DFT results

* amorphous In-Ga-Zn oxide (In:Ga:Zn = 1:4:1), Ga atom (neighbours O at 1.81, 1.88, 1.90 and 1.95 Å; nearest metal Ga at 2.75 Å; 2.08 Å from the defect) at an O vacancy (charge +1; the missing O was bonded to 3 Ga; nearest metals Ga at 1.7 Å, Ga at 2.0 Å, Ga at 2.1 Å, Ga at 2.8 Å and Ga at 3.4 Å): LAK on r2SCAN geometries (remark: a learned potential made the glass; this form is never the stable one in HSE06) local s spin magnetization inside the PAW sphere 0.003 electrons, np↑ − np↓ within the atomic PAW sphere 0.002 electrons, d component of the site-projected spin magnetisation (PAW sphere) 0.005 electrons
* amorphous Ga-Zn mixed oxide with a molar Ga-to-Zn ratio of 1:5, Zn atom (neighbours O at 1.83, 1.91 and 1.96 Å; nearest metal Zn at 2.94 Å; 2.34 Å from the defect) at an O vacancy (charge +1; the missing O was bonded to 5 Zn; nearest metals Zn at 2.2 Å, Zn at 2.2 Å, Zn at 2.3 Å, Zn at 2.4 Å and Zn at 2.7 Å): LAK on r2SCAN geometries (remark: a learned potential made the glass; it may ionize in a larger cell; this form is never the stable one in HSE06) local s spin magnetization inside the PAW sphere 0.001 electrons, np↑ − np↓ within the atomic PAW sphere 0.003 electrons, d component of the site-projected spin magnetisation (PAW sphere) 0.008 electrons
* amorphous Ga2O3 (a-Ga2O3), Ga atom (neighbours O at 1.81, 1.85, 1.87 and 1.96 Å; nearest metal Ga at 2.80 Å; 4.53 Å from the defect) at an O vacancy (charge +1; the missing O was bonded to 3 Ga; nearest metals Ga at 1.7 Å, Ga at 2.3 Å, Ga at 3.1 Å, Ga at 3.3 Å and Ga at 3.6 Å): HSE06 on r2SCAN geometries (remark: a learned potential made the glass; this form is never the stable one in HSE06) local s spin magnetization inside the PAW sphere 0.002 electrons, np↑ − np↓ within the atomic PAW sphere 0.004 electrons, d component of the site-projected spin magnetisation (PAW sphere) 0.001 electrons
* amorphous InGaZnO4 of low density (5.53 g/cm³), O atom (neighbours Ga at 1.91 Å (which has 4 O), Zn at 1.91 Å (4 O), In at 2.05 Å (3 O); 2.42 Å from the defect) at an O vacancy holding one H (charge 0; as H on metal; the missing O was bonded to 3 In and 1 Ga; nearest metals Ga at 1.9 Å, In at 2.3 Å, In at 2.5 Å, In at 2.8 Å and In at 2.9 Å): r²SCAN (remark: a learned potential made the glass; this form is never the stable one in HSE06) local s spin magnetization inside the PAW sphere 0.004 electrons, np↑ − np↓ within the atomic PAW sphere 0.070 electrons
* amorphous oxide with a metal composition of In:Ga:Zn = 2:1:3, Zn atom (neighbours O at 1.92, 1.94 and 2.00 Å; nearest metal Ga at 2.86 Å; 3.33 Å from the defect) at an O vacancy holding one H (charge 0; as H on metal; the missing O was bonded to 1 In and 3 Zn; nearest metals Zn at 1.9 Å, Zn at 2.2 Å, In at 2.2 Å, Zn at 2.4 Å and Zn at 3.2 Å): HSE06 on r2SCAN geometries (remark: a learned potential made the glass; it may ionize in a larger cell; this form is never the stable one in HSE06) local s spin magnetization inside the PAW sphere 0.021 electrons, np↑ − np↓ within the atomic PAW sphere 0.030 electrons, d component of the site-projected spin magnetisation (PAW sphere) 0.017 electrons
* amorphous In-Ga mixed oxide with a molar In-to-Ga ratio of 1:5, Ga atom (neighbours O at 1.86, 1.86, 1.89 and 1.89 Å; H at 2.07 Å; nearest metal In at 2.98 Å; 2.07 Å from the defect) at interstitial H (charge 0; as H on metal; nearest metals Ga at 2.1 Å, Ga at 2.1 Å, Ga at 2.6 Å, Ga at 3.0 Å and Ga at 3.1 Å): LAK on r2SCAN geometries (remark: a learned potential made the glass; this form is never the stable one in HSE06) local s spin magnetization inside the PAW sphere -0.007 electrons, np↑ − np↓ within the atomic PAW sphere -0.005 electrons, d component of the site-projected spin magnetisation (PAW sphere) 0.011 electrons
* amorphous oxide with a metal composition of In:Ga:Zn = 2:1:1, O atom (neighbours Zn at 1.95 Å (which has 4 O), In at 2.27 Å (4 O), In at 2.30 Å (6 O), In at 2.35 Å (6 O); 3.31 Å from the defect) at an O vacancy (charge +1; the missing O was bonded to 2 In and 1 Ga; nearest metals In at 2.0 Å, In at 2.1 Å, Ga at 2.8 Å, Zn at 3.7 Å and Ga at 3.8 Å): LAK on r2SCAN geometries (remark: a learned potential made the glass; this form is never the stable one in HSE06) local s spin magnetization inside the PAW sphere 0.005 electrons, np↑ − np↓ within the atomic PAW sphere 0.057 electrons
* amorphous oxide with a metal composition of In:Ga:Zn = 1:2:1, O atom (neighbours Ga at 1.90 Å (which has 4 O), Ga at 1.90 Å (4 O), Ga at 1.92 Å (3 O); 2.55 Å from the defect) at an O vacancy (charge +1; the missing O was bonded to 1 In, 1 Ga and 1 Zn; nearest metals Ga at 1.9 Å, Zn at 2.3 Å, In at 2.5 Å, Ga at 3.2 Å and Zn at 3.2 Å): r²SCAN (remark: a learned potential made the glass; this form is never the stable one in HSE06) local s spin magnetization inside the PAW sphere 0.011 electrons, np↑ − np↓ within the atomic PAW sphere 0.048 electrons
* amorphous oxide with a metal composition of In:Ga:Zn = 2:3:1, H atom (neighbours In at 1.80 Å (which has 4 O), Zn at 1.92 Å (4 O); nearest O at 2.66 and 2.70 Å) at an O vacancy holding one H (charge 0; as H on metal; the missing O was bonded to 1 In, 1 Ga and 1 Zn; nearest metals In at 1.9 Å, Zn at 2.1 Å, Ga at 2.3 Å, In at 3.3 Å and In at 3.4 Å): LAK on r2SCAN geometries (remark: a learned potential made the glass; it may ionize in a larger cell; this form is never the stable one in HSE06) local s spin magnetization inside the PAW sphere 0.050 electrons
* amorphous oxide with a metal composition of In:Ga:Zn = 5:1:6, Ga atom (neighbours O at 1.81, 1.83 and 1.87 Å; nearest metal In at 3.02 Å; 1.81 Å from the defect) with the most spin in its sphere at an O vacancy (charge +1; the missing O was bonded to 2 In, 1 Ga and 1 Zn; nearest metals Ga at 1.8 Å, In at 2.0 Å, Zn at 2.4 Å, In at 2.7 Å and In at 3.6 Å): r²SCAN (remark: a learned potential made the glass; this form is never the stable one in HSE06) local s spin magnetization inside the PAW sphere 0.060 electrons, np↑ − np↓ within the atomic PAW sphere 0.093 electrons, d component of the site-projected spin magnetisation (PAW sphere) 0.011 electrons
* amorphous Ga-Zn mixed oxide with a molar Ga-to-Zn ratio of 1:2, O atom (neighbours Zn at 1.90 Å (which has 3 O), Zn at 1.97 Å (4 O), Zn at 2.01 Å (4 O), Zn at 2.04 Å (3 O); 2.48 Å from the defect) at an O vacancy (charge +1; the missing O was bonded to 4 Zn; nearest metals Zn at 1.7 Å, Zn at 1.7 Å, Zn at 2.2 Å, Zn at 3.2 Å and Zn at 3.3 Å): HSE06 on r2SCAN geometries (remark: a learned potential made the glass; the structure isn't a minimum in HSE06; this form is never the stable one in HSE06) local s spin magnetization inside the PAW sphere 0.005 electrons, np↑ − np↓ within the atomic PAW sphere 0.048 electrons
* amorphous oxide with a metal composition of In:Ga:Zn = 1:3:2, O atom (neighbours Ga at 1.87 Å (which has 4 O), Zn at 1.99 Å (5 O), In at 2.13 Å (4 O); 5.29 Å from the defect) at an O vacancy (charge +1; the missing O was bonded to 2 Ga and 1 Zn; nearest metals Zn at 2.0 Å, Ga at 2.3 Å, Ga at 2.4 Å, Ga at 3.0 Å and In at 3.4 Å): r²SCAN (remark: a learned potential made the glass; this form is never the stable one in HSE06) local s spin magnetization inside the PAW sphere 0.011 electrons, np↑ − np↓ within the atomic PAW sphere 0.093 electrons